Relaxed structures from a DFT study of a Si vacancy near the interface of SiO2 on Si(111)

They can include metastable forms and reference structures, such as a clean host or a free molecule. Learned potentials proposed many of the starting structures, and made any amorphous part.

A periodic cell (H6O85Si181), relaxed in r2SCAN:
272
Lattice="11.5491 0 0 0 13.3358 0 -0.2515 0.7446 30.4363" pbc="T T T"
Si 7.537 0.18 0.646
Si 9.453 3.593 0.57
Si 11.368 0.25 0.686
Si 3.703 6.909 0.744
Si 11.539 6.852 0.716
Si 9.536 10.231 0.661
Si 1.801 10.258 0.723
Si 5.562 10.316 0.689
Si 3.713 0.366 0.842
Si 1.881 3.418 0.799
Si 7.567 6.803 0.851
Si 5.496 3.53 0.953
Si 7.54 9.127 1.336
Si 7.532 2.443 1.385
Si 1.773 12.502 1.449
Si 11.373 2.465 1.452
Si 1.854 5.69 1.51
Si 9.57 5.77 1.491
Si 3.705 9.14 1.519
Si 11.444 9.091 1.451
Si 9.469 12.444 1.464
Si 5.614 12.499 1.529
Si 5.596 5.784 1.599
Si 3.639 2.411 1.956
Si 7.575 9.117 3.743
Si 11.37 2.428 3.835
Si 7.507 2.461 3.768
Si 9.565 5.75 3.849
Si 11.433 9.065 3.795
Si 1.748 12.466 3.827
Si 9.481 12.45 3.813
Si 1.847 5.734 3.871
Si 5.628 5.785 3.931
Si 3.732 9.151 3.871
Si 5.631 12.482 3.879
Si 3.543 2.356 4.29
Si 11.404 11.284 4.548
Si 9.413 1.358 4.566
Si 7.604 4.68 4.596
Si 1.822 7.987 4.606
Si 5.663 8.04 4.634
Si 9.501 7.992 4.58
Si 7.566 11.33 4.591
Si 3.688 11.396 4.647
Si 5.629 1.349 4.71
Si 11.475 4.63 4.663
Si 3.731 4.654 4.77
Si 1.49 1.181 5.004
Si 9.558 1.388 6.902
Si 9.609 8.006 6.948
Si 7.631 11.355 6.949
Si 11.471 11.388 6.885
Si 5.761 1.397 7.042
Si 0.109 4.538 7.006
Si 7.708 4.756 6.951
Si 1.883 8.046 6.957
Si 5.706 8.129 6.985
Si 3.69 11.587 7.003
Si 3.845 4.719 7.088
Si 0.11 0.375 7.325
Si 9.625 3.602 7.729
Si 0.015 6.847 7.742
Si 1.841 10.299 7.723
Si 9.584 10.254 7.736
Si 7.69 0.231 7.763
Si 3.703 0.574 7.823
Si 2.096 3.345 7.822
Si 5.824 3.635 7.77
Si 3.814 6.971 7.783
Si 7.651 6.988 7.758
Si 5.653 10.385 7.762
Si 0.083 0.345 9.85
Si 7.714 0.27 10.101
Si 1.951 3.616 10.135
Si 5.802 3.629 10.114
Si 9.622 3.62 10.078
Si -0.001 6.944 10.099
Si 3.838 6.972 10.122
Si 7.68 6.973 10.123
Si 1.872 10.285 10.076
Si 5.74 10.318 10.114
Si 9.615 10.299 10.093
Si 3.854 0.333 10.157
Si -0.001 2.501 10.827
Si 1.902 12.518 10.822
Si 9.685 12.55 10.815
Si 7.72 2.493 10.879
Si 3.882 2.558 10.944
Si 1.929 5.848 10.905
Si 5.753 5.845 10.91
Si 9.617 5.849 10.865
Si -0.036 9.165 10.915
Si 3.807 9.2 10.867
Si 7.683 9.211 10.891
Si 5.785 12.526 10.92
Si -0.018 2.496 13.184
Si 7.727 2.486 13.226
Si 9.634 5.856 13.214
Si 3.807 9.187 13.206
Si 1.877 12.485 13.183
Si 9.605 12.534 13.236
Si 3.886 2.576 13.273
Si 1.933 5.838 13.269
Si 5.744 5.829 13.27
Si -0.049 9.157 13.296
Si 7.691 9.204 13.254
Si 5.764 12.521 13.284
Si 1.944 1.399 13.837
Si 7.719 4.721 13.929
Si 5.746 8.082 13.933
Si 5.784 1.429 14.031
Si -0.003 4.716 13.996
Si 1.912 8.062 14.041
Si -0.06 11.4 14.039
Si 3.814 11.395 13.999
Si 9.64 1.409 14.092
Si 9.559 8.04 14.111
Si 7.672 11.402 14.13
Si 3.824 4.764 14.197
Si 1.97 1.366 16.122
Si 7.738 4.682 16.244
Si 5.732 8.066 16.249
Si 5.766 1.433 16.37
Si 0.021 4.728 16.352
Si 1.92 8.062 16.397
Si -0.137 11.386 16.404
Si 3.776 11.371 16.354
Si 9.652 1.428 16.493
Si 9.516 7.97 16.511
Si 3.814 4.757 16.64
Si 7.601 11.363 16.571
Si 3.842 13.607 17.028
Si 1.85 3.472 17.15
Si 7.485 6.815 17.149
Si 1.803 10.301 17.087
Si 0.108 13.641 17.059
Si 5.846 3.664 17.157
Si 9.658 3.699 17.233
Si -0.002 6.946 17.154
Si 7.657 13.665 17.17
Si 3.89 7.075 17.297
Si 5.6 10.181 17.253
Si 9.525 10.186 17.295
H 3.789 13.638 18.508
O 0.57 0.471 18.645
O 1.546 3.015 18.727
O 6.941 6.5 18.702
O 1.679 10.346 18.721
O 7.47 0.546 18.796
O 6.198 3.895 18.763
O 9.77 3.928 18.876
O 4.173 7.467 18.899
O 5.296 9.873 18.872
O 9.562 9.97 18.945
Si 1.218 1.653 19.547
Si 0.216 6.841 19.486
Si 6.599 5.203 19.646
Si 4.582 8.751 19.839
H 1.265 5.862 19.853
O 10.308 6.293 20.04
O 0.65 8.306 20.095
Si 1.655 9.59 20.142
O 7.98 11.685 20.097
Si 9.564 4.847 20.209
Si 8.05 13.294 20.169
O 2.559 1.115 20.269
Si 8.922 10.4 20.369
O 9.567 13.79 20.364
O 7.97 4.95 20.462
O 3.187 9.228 20.507
O 0.145 1.934 20.718
O 5.338 5.395 20.658
O 5.571 8.491 21.118
O 8.027 9.251 21.066
O 1.153 10.664 21.23
Si 10.67 0.912 21.444
O 10.084 10.763 21.407
O 7.215 13.827 21.411
O 10.166 4.18 21.532
O 4.78 1.418 21.551
Si 3.181 1.481 21.705
O -0.101 12.927 21.944
Si 6.739 9.163 22.046
Si -0.087 11.313 22.016
O 2.713 2.971 22.15
Si 5.199 5.518 22.268
Si 6.038 0.889 22.402
O 1.39 6.783 22.576
O 6.316 10.629 22.588
O 10.046 1.795 22.657
O 6.645 6.095 22.681
O 3.945 6.449 22.743
O 2.666 13.782 22.849
Si 10.442 3.364 22.885
H 0.588 7.16 22.944
O 5.121 4.103 23.05
O 0.429 3.474 23.288
O 5.576 12.978 23.289
O 6.596 2.005 23.412
Si 1.997 3.399 23.547
O 7.105 8.408 23.455
O 0.006 10.848 23.547
Si 2.563 6.341 23.608
Si 6.037 11.562 23.874
Si 7.014 6.895 24.02
O 9.664 4.018 24.125
O 2.487 4.811 24.1
Si 5.969 3.282 24.151
Si 2.272 0.702 24.408
O 2.341 2.291 24.673
O 8.407 6.331 24.656
O 0.751 13.59 24.659
O 7.192 4.07 24.822
O 4.813 11.041 24.785
O 7.328 11.735 24.85
O 2.291 10.865 24.948
H 9.853 13.089 24.871
O 2.369 7.172 24.997
Si 0.707 10.583 24.966
Si 8.62 4.761 25.078
O 5.773 6.615 25.052
O 0.552 9.023 25.303
O 4.978 2.88 25.362
O 3.304 13.237 25.359
Si 3.542 11.649 25.578
Si 11.106 13.066 25.622
Si 1.452 7.936 26.088
O 0.003 11.554 26.051
Si 7.528 11.945 26.447
O 9.065 4.632 26.628
Si 5.702 6.265 26.641
O 7.501 13.51 26.841
Si 5.055 3.252 26.936
O 0.328 7.108 26.939
O 8.928 11.256 26.889
O 10.957 13.989 26.927
O 5.767 4.706 27.054
O 7.007 7.032 27.161
O 2.441 8.591 27.196
O 3.756 11.424 27.169
O 4.328 6.796 27.27
O 6.356 11.21 27.254
O 3.607 3.304 27.631
O 5.895 2.112 27.699
O 8.469 2.378 27.814
O 10.912 3.153 27.836
O 10.619 9.342 27.815
Si 9.388 3.69 27.906
Si 7.274 1.326 27.953
O 1.546 1.761 27.993
Si 3.725 8.072 28.036
Si 5.005 10.816 28.007
Si -0.057 1.654 28.06
O 9.447 7.02 28.076
Si 10.891 7.746 28.066
O 4.864 9.21 28.068
Si 9.296 10.245 28.096
Si 7.952 7.597 28.305
O 8.057 9.21 28.287
Si 2.673 2.632 28.755
O 9.159 4.412 29.344
O 7.253 14.041 29.443
O 11.017 1.044 29.478
O -0.002 7.534 29.522
O 3.331 7.659 29.537
O 9.446 11.103 29.453
O 5.058 11.362 29.517
O 1.973 3.806 29.647
O 3.508 1.596 29.692
O 7.261 7.162 29.683
H 1.584 10.988 29.665
H 4.935 4.247 29.929

A periodic cell (H6O85Si181), relaxed in r2SCAN:
272
Lattice="11.5491 0 0 0 13.3358 0 -0.2515 0.7446 30.4363" pbc="T T T"
Si 7.542 0.175 0.634
Si 9.486 3.592 0.579
Si 11.386 0.258 0.7
Si 3.709 6.906 0.74
Si 11.541 6.873 0.726
Si 9.539 10.23 0.65
Si 1.803 10.271 0.747
Si 5.559 10.315 0.684
Si 3.719 0.369 0.821
Si 1.896 3.423 0.78
Si 7.569 6.812 0.84
Si 5.565 3.538 0.908
Si 7.54 9.133 1.328
Si 7.578 2.428 1.4
Si 9.474 12.441 1.434
Si 11.402 2.47 1.48
Si 1.852 5.697 1.503
Si 9.57 5.779 1.483
Si 3.706 9.132 1.517
Si 11.441 9.113 1.48
Si 1.786 12.513 1.485
Si 5.614 12.499 1.517
Si 5.609 5.78 1.589
Si 3.699 2.442 1.875
Si 7.563 9.121 3.734
Si 7.572 2.431 3.792
Si 9.553 5.762 3.838
Si 11.42 9.109 3.831
Si 9.47 12.439 3.772
Si 11.411 2.437 3.874
Si 1.829 5.753 3.868
Si 5.643 5.777 3.923
Si 3.728 9.132 3.867
Si 1.764 12.483 3.871
Si 5.623 12.472 3.867
Si 3.639 2.413 4.189
Si 9.481 1.301 4.606
Si 7.612 4.653 4.601
Si 1.799 8.008 4.618
Si 5.664 8.022 4.628
Si 9.485 8.006 4.579
Si 7.556 11.329 4.588
Si 11.38 11.348 4.6
Si 3.695 11.363 4.648
Si 5.664 1.342 4.689
Si 11.455 4.656 4.664
Si 3.729 4.685 4.752
Si 1.653 1.268 4.931
Si 9.655 1.058 6.935
Si 9.524 8.024 6.944
Si 11.241 11.62 6.925
Si 5.699 1.375 7.019
Si 7.699 4.6 6.957
Si 11.49 4.66 7.011
Si 5.697 8.002 6.983
Si 1.778 8.117 6.969
Si 7.541 11.326 6.951
Si 3.704 11.377 7.008
Si 3.762 4.732 7.07
Si 1.645 1.247 7.429
Si 7.627 0.208 7.743
Si 9.64 3.386 7.73
Si 9.501 10.265 7.723
Si 1.675 10.415 7.729
Si 3.773 0.255 7.84
Si 1.86 3.575 7.849
Si 5.733 3.606 7.771
Si 7.643 6.863 7.757
Si 11.456 6.922 7.753
Si 3.729 6.987 7.78
Si 5.642 10.23 7.769
Si 0.233 0.428 9.8
Si 7.733 0.263 10.083
Si 5.79 3.626 10.111
Si 9.624 3.59 10.073
Si -0.028 6.967 10.11
Si 3.821 6.985 10.122
Si 7.676 6.955 10.119
Si 1.846 10.305 10.078
Si 5.741 10.289 10.121
Si 9.602 10.321 10.079
Si 3.909 0.279 10.187
Si 1.926 3.68 10.178
Si 9.754 12.594 10.734
Si 0.011 2.523 10.866
Si 3.865 2.546 10.901
Si 7.71 2.482 10.869
Si 5.737 5.846 10.902
Si 9.61 5.831 10.859
Si 1.912 5.891 10.935
Si -0.059 9.183 10.922
Si 3.787 9.209 10.862
Si 7.688 9.201 10.89
Si 1.937 12.521 10.86
Si 5.832 12.496 10.941
Si -0.014 2.502 13.214
Si 7.72 2.484 13.217
Si 3.879 2.571 13.243
Si 9.629 5.846 13.21
Si 3.795 9.191 13.204
Si 7.691 9.196 13.25
Si 1.887 12.487 13.213
Si 9.63 12.549 13.187
Si 5.735 5.829 13.263
Si 1.923 5.857 13.289
Si -0.06 9.164 13.3
Si 5.782 12.508 13.296
Si 1.949 1.401 13.85
Si 7.71 4.718 13.923
Si 5.737 8.084 13.924
Si 5.778 1.426 14.018
Si -0.007 4.724 14.011
Si -0.061 11.407 14.037
Si 3.826 11.392 14.012
Si 9.636 1.409 14.084
Si 9.555 8.033 14.108
Si 1.903 8.076 14.055
Si 7.699 11.401 14.115
Si 3.818 4.76 14.186
Si 1.976 1.369 16.134
Si 7.735 4.682 16.239
Si 5.728 8.067 16.241
Si 5.765 1.435 16.36
Si 0.019 4.734 16.364
Si 1.915 8.07 16.408
Si 3.779 11.372 16.365
Si 11.41 11.391 16.402
Si 9.649 1.429 16.485
Si 9.513 7.968 16.508
Si 3.812 4.756 16.633
Si 7.612 11.363 16.559
Si 3.848 13.609 17.035
Si 7.481 6.816 17.142
Si 1.8 10.309 17.094
Si 0.105 13.645 17.057
Si 1.849 3.475 17.158
Si 5.844 3.664 17.152
Si 9.655 3.7 17.233
Si -0.006 6.951 17.162
Si 5.607 10.18 17.248
Si 7.658 13.665 17.16
Si 3.888 7.076 17.293
Si 9.528 10.185 17.292
H 3.806 13.644 18.516
O 0.558 0.477 18.645
O 1.544 3.019 18.735
O 6.935 6.5 18.695
O 1.659 10.359 18.727
O 7.47 0.542 18.787
O 6.194 3.896 18.759
O 9.763 3.926 18.877
O 4.174 7.467 18.895
O 5.31 9.868 18.868
O 9.566 9.962 18.942
Si 0.214 6.844 19.492
Si 1.21 1.655 19.55
Si 6.594 5.205 19.64
Si 4.585 8.751 19.833
H 1.264 5.864 19.857
O 10.307 6.29 20.047
O 0.651 8.308 20.103
Si 1.653 9.595 20.144
O 7.987 11.682 20.086
Si 9.557 4.846 20.211
Si 8.048 13.291 20.161
O 2.548 1.107 20.27
Si 8.925 10.396 20.363
O 9.561 13.795 20.368
O 7.964 4.954 20.458
O 3.189 9.235 20.494
O 0.14 1.934 20.724
O 5.333 5.398 20.651
O 5.569 8.49 21.116
O 8.025 9.251 21.06
O 1.157 10.661 21.243
Si 10.665 0.911 21.448
O 10.086 10.756 21.403
O 7.202 13.816 21.399
O 4.77 1.41 21.549
O 10.15 4.175 21.537
Si 3.172 1.474 21.706
O -0.108 12.924 21.946
Si 6.738 9.162 22.042
Si -0.09 11.31 22.019
O 2.71 2.966 22.149
Si 5.197 5.52 22.261
Si 6.032 0.884 22.394
O 1.386 6.781 22.583
O 6.315 10.629 22.584
O 10.045 1.793 22.665
O 6.644 6.097 22.674
O 3.943 6.449 22.741
Si 10.44 3.363 22.889
O 2.654 13.778 22.852
O 5.122 4.104 23.042
H 0.592 7.17 22.953
O 0.428 3.479 23.282
O 5.572 12.978 23.288
O 6.597 2.004 23.397
Si 1.995 3.398 23.545
O 7.109 8.408 23.45
Si 2.564 6.338 23.61
O -0.005 10.845 23.552
Si 6.034 11.56 23.87
Si 7.016 6.894 24.013
Si 5.971 3.28 24.139
O 9.67 4.014 24.137
O 2.491 4.808 24.098
Si 2.265 0.701 24.412
O 8.408 6.328 24.65
O 2.336 2.29 24.673
O 0.743 13.593 24.673
O 7.194 4.066 24.813
O 4.811 11.038 24.782
O 7.325 11.735 24.846
O 2.288 10.863 24.938
H 9.851 13.076 24.875
O 5.775 6.615 25.045
O 2.374 7.166 25.001
Si 0.705 10.576 24.966
Si 8.619 4.759 25.079
O 4.978 2.874 25.348
O 0.557 9.015 25.301
O 3.3 13.234 25.358
Si 3.538 11.646 25.572
Si 11.1 13.056 25.631
Si 1.458 7.932 26.091
O 0.006 11.546 26.056
Si 7.526 11.954 26.441
O 9.055 4.636 26.633
Si 5.707 6.261 26.632
O 7.508 13.522 26.828
Si 5.052 3.249 26.921
O 8.926 11.266 26.882
O 10.938 13.97 26.943
O 5.769 4.7 27.039
O 0.335 7.108 26.951
O 7.018 7.019 27.151
O 2.449 8.59 27.194
O 3.749 11.417 27.163
O 4.336 6.794 27.266
O 6.352 11.232 27.256
O 3.606 3.309 27.618
O 5.885 2.107 27.687
O 8.456 2.389 27.831
O 10.907 3.145 27.817
O 10.616 9.344 27.787
Si 7.267 1.329 27.946
O 1.545 1.764 27.947
Si 9.388 3.692 27.909
Si 3.736 8.071 28.031
Si 5.002 10.816 28.001
Si -0.055 1.651 28.052
O 9.453 7.021 28.087
Si 10.894 7.756 28.068
O 4.875 9.209 28.053
Si 9.295 10.245 28.078
Si 7.954 7.598 28.295
O 8.055 9.21 28.26
Si 2.664 2.627 28.729
O 9.189 4.41 29.353
O 9.452 11.087 29.444
O 7.238 14.035 29.432
O 11.056 1.063 29.491
O -0.005 7.58 29.53
O 3.344 7.656 29.532
O 5.043 11.356 29.514
O 1.956 3.798 29.623
O 3.485 1.577 29.663
O 7.253 7.175 29.672
H 1.573 11.015 29.689
H 5.071 4.252 29.872

A periodic cell (H6O85Si181), relaxed in r2SCAN:
272
Lattice="11.5491 0 0 0 13.3358 0 -0.2515 0.7446 30.4363" pbc="T T T"
Si 9.539 3.696 0.542
Si 7.624 0.252 0.666
Si 11.438 0.335 0.702
Si 1.951 3.517 0.729
Si 3.751 6.998 0.737
Si 9.587 10.32 0.698
Si 5.597 10.399 0.693
Si 3.768 0.448 0.811
Si 5.667 3.667 0.795
Si 7.612 6.924 0.84
Si 0.03 7.008 0.793
Si 1.831 10.345 0.763
Si 7.641 2.528 1.37
Si 11.451 2.574 1.409
Si 7.583 9.235 1.358
Si 1.892 5.786 1.488
Si 9.607 5.88 1.477
Si 3.743 9.217 1.526
Si 9.553 12.526 1.518
Si 1.833 12.581 1.49
Si 5.671 12.585 1.515
Si 5.657 5.881 1.57
Si 11.481 9.247 1.609
Si 3.818 2.573 1.746
Si 7.63 2.546 3.764
Si 11.472 2.568 3.78
Si 9.591 5.882 3.833
Si 7.617 9.226 3.763
Si 1.868 5.852 3.851
Si 5.687 5.894 3.899
Si 3.768 9.217 3.873
Si 9.562 12.545 3.884
Si 1.825 12.57 3.873
Si 5.686 12.551 3.872
Si 3.797 2.566 4.036
Si 11.473 9.302 3.988
Si 1.819 1.45 4.649
Si 9.556 1.452 4.588
Si 7.642 4.766 4.583
Si 11.488 4.759 4.635
Si 1.842 8.093 4.64
Si 5.709 8.123 4.634
Si 9.535 8.117 4.62
Si 7.621 11.425 4.626
Si 5.74 1.424 4.672
Si 3.782 4.795 4.718
Si 3.749 11.441 4.654
Si 11.471 11.562 4.883
Si 9.618 1.464 6.922
Si 7.637 4.743 6.938
Si 1.687 1.411 6.979
Si 5.721 1.395 7.012
Si -0.052 4.758 6.982
Si 3.791 4.771 7.037
Si 1.839 8.087 6.988
Si 5.712 8.1 6.99
Si 9.547 8.088 6.984
Si 3.748 11.411 7.014
Si 7.638 11.399 6.989
Si 11.457 11.639 7.388
Si 1.859 3.616 7.747
Si 9.569 3.643 7.735
Si 3.688 0.297 7.768
Si 7.72 0.284 7.765
Si 5.731 3.625 7.759
Si 3.783 6.992 7.786
Si 7.627 6.961 7.777
Si 11.474 6.97 7.767
Si 1.821 10.301 7.818
Si 5.7 10.313 7.787
Si 9.554 10.299 7.832
Si 11.434 13.257 9.795
Si 1.832 3.521 10.086
Si 5.731 3.548 10.101
Si 9.566 3.535 10.073
Si -0.065 6.892 10.124
Si 3.782 6.869 10.126
Si 7.619 6.869 10.138
Si 5.702 10.224 10.141
Si 7.646 13.535 10.111
Si 3.757 13.556 10.129
Si 1.864 10.158 10.153
Si 9.513 10.177 10.177
Si 11.456 2.257 10.662
Si 1.821 12.385 10.845
Si 7.651 2.419 10.874
Si 3.788 2.466 10.867
Si 1.849 5.745 10.9
Si 5.69 5.745 10.917
Si 9.568 5.762 10.88
Si 3.787 9.076 10.91
Si 7.605 9.083 10.949
Si 5.702 12.448 10.912
Si 9.532 12.395 10.934
Si 11.457 9.088 10.964
Si -0.088 2.354 13.073
Si 7.664 2.41 13.222
Si 3.811 2.489 13.215
Si 9.577 5.772 13.225
Si 3.766 9.088 13.241
Si 1.812 12.391 13.199
Si 1.868 5.75 13.26
Si 5.684 5.739 13.277
Si -0.103 9.071 13.338
Si 7.629 9.102 13.304
Si 5.702 12.439 13.282
Si 9.505 12.426 13.316
Si 1.876 1.312 13.806
Si -0.065 4.59 13.94
Si 7.66 4.638 13.941
Si 5.712 1.354 14.007
Si 5.691 7.98 13.98
Si 3.757 11.307 14.001
Si 9.58 1.325 14.081
Si 9.508 7.95 14.147
Si 1.861 7.968 14.06
Si 11.424 11.316 14.064
Si 3.76 4.669 14.177
Si 7.583 11.302 14.179
Si 1.915 1.296 16.093
Si -0.033 4.628 16.308
Si 7.685 4.607 16.257
Si 5.69 7.985 16.293
Si 5.708 1.364 16.351
Si 1.878 7.978 16.415
Si 3.727 11.293 16.352
Si 11.368 11.314 16.421
Si 9.609 1.354 16.482
Si 9.474 7.89 16.545
Si 3.763 4.682 16.627
Si 7.54 11.284 16.61
Si 3.784 13.535 17.005
Si 1.804 3.399 17.123
Si -0.042 6.842 17.142
Si 1.757 10.223 17.09
Si 0.068 13.572 17.059
Si 5.789 3.588 17.162
Si 9.611 3.619 17.226
Si 7.445 6.735 17.184
Si 7.606 13.6 17.154
Si 3.846 6.998 17.329
Si 5.541 10.109 17.278
Si 9.486 10.119 17.314
H 3.719 13.579 18.484
O 0.555 13.747 18.638
O 1.504 2.961 18.704
O 6.91 6.408 18.738
O 1.651 10.279 18.724
O 7.432 0.516 18.778
O 6.117 3.819 18.774
O 9.737 3.856 18.867
O 4.133 7.389 18.935
O 5.211 9.815 18.893
O 9.556 9.94 18.968
Si 1.195 1.602 19.535
Si 0.142 6.765 19.481
Si 6.549 5.108 19.67
H 1.17 5.788 19.913
Si 4.517 8.69 19.868
O 10.213 6.242 20.008
O 0.572 8.242 20.062
Si 1.588 9.515 20.139
O 7.943 11.654 20.078
Si 8.026 13.262 20.144
Si 9.516 4.775 20.199
O 2.548 1.09 20.256
O 9.553 13.736 20.324
Si 8.884 10.373 20.374
O 7.923 4.82 20.475
O 3.111 9.14 20.53
O 0.123 1.882 20.705
O 5.302 5.316 20.697
O 7.971 9.221 21.038
O 5.513 8.483 21.153
O 1.073 10.592 21.218
Si 10.637 0.866 21.421
O 7.212 13.813 21.392
O 4.78 1.42 21.532
O 10.174 4.145 21.515
O 10.013 10.735 21.454
Si 3.18 1.482 21.682
O -0.133 12.887 21.94
Si 6.705 9.157 22.048
Si -0.135 11.273 22.024
O 2.719 2.984 22.102
Si 5.18 5.494 22.303
Si 6.042 0.896 22.381
O 9.983 1.754 22.617
O 1.41 6.954 22.606
O 6.329 10.634 22.604
O 6.634 6.08 22.677
O 3.941 6.447 22.768
O 2.667 13.796 22.84
Si 10.429 3.307 22.86
H 0.637 7.37 22.994
O 5.092 4.109 23.139
O 0.419 3.327 23.257
O 5.582 12.993 23.282
O 6.617 2.023 23.371
O 7.103 8.402 23.445
Si 1.989 3.392 23.499
Si 2.546 6.384 23.615
O 0.001 10.834 23.56
Si 6.058 11.585 23.88
O 2.369 4.843 24.024
Si 7.034 6.888 24.004
O 9.693 3.996 24.109
Si 6.004 3.268 24.174
Si 2.306 0.735 24.405
O 2.416 2.327 24.641
O 8.444 6.33 24.602
O 0.781 13.648 24.685
O 7.233 4.069 24.819
O 4.842 11.06 24.8
O 2.313 10.905 24.928
O 7.348 11.792 24.856
H 9.89 13.116 24.859
O 2.395 7.146 25.048
Si 0.733 10.601 24.968
Si 8.661 4.769 25.051
O 5.819 6.625 25.066
O 0.61 9.038 25.316
O 5.075 2.812 25.412
O 3.339 13.265 25.351
Si 3.564 11.677 25.576
Si 11.132 13.097 25.627
O 0.036 11.585 26.046
Si 1.511 7.969 26.123
Si 7.549 12.042 26.448
O 9.126 4.692 26.599
Si 5.774 6.282 26.655
O 7.517 13.612 26.827
O 10.949 0.67 26.942
O 8.956 11.385 26.918
Si 5.106 3.261 26.965
O 5.817 4.718 27.048
O 0.401 7.192 27.039
O 7.104 7.024 27.158
O 2.54 8.649 27.174
O 3.769 11.453 27.169
O 4.42 6.836 27.309
O 6.377 11.324 27.268
O 3.635 3.342 27.6
O 5.912 2.154 27.812
O 8.475 2.475 27.816
O 10.935 3.185 27.83
O 10.646 9.447 27.766
O 1.562 1.804 27.923
Si 9.427 3.762 27.892
Si 7.316 1.389 27.984
Si -0.036 1.686 28.049
Si 3.81 8.131 28.034
Si 5.036 10.88 28.008
O 9.516 7.114 28.144
Si 10.943 7.879 28.117
O 4.949 9.269 28.055
Si 9.324 10.334 28.09
O 8.086 9.288 28.215
Si 8.004 7.675 28.295
Si 2.681 2.669 28.703
O 9.217 4.512 29.318
O 7.378 0.74 29.463
O 11.088 1.09 29.491
O 3.382 7.745 29.531
O 9.492 11.127 29.487
O 5.067 11.419 29.521
O 3.486 1.609 29.64
O 1.984 3.864 29.572
O 0.024 7.802 29.596
O 7.28 7.296 29.672
H 1.548 11.037 29.707
H 5.246 4.446 29.751
